DFT results

| crystal | space group | functional | result |
|---|---|---|---|
| tetragonal Au5Cu3 | P4/mmm | DFT-r2SCAN | shear modulus G 28 GPa; Young modulus 79 GPa |
| tetragonal In2CdF4 | I4/mmm | r2SCAN+rVV10 | ΔH_f -2.0 eV/atom |
| tetragonal Sn2Ti3O10 | P42/mnm | r2SCAN+rVV10 | stabilisation energy of the self-trapped hole relative to the delocalised hole 0.18 eV; STH level depth 1.08 eV |
| Bi14Te13Se8 | R-3 | r2SCAN+rVV10 | minimum swap energy ΔE_swap over pairs of unlike atoms 1.36 eV |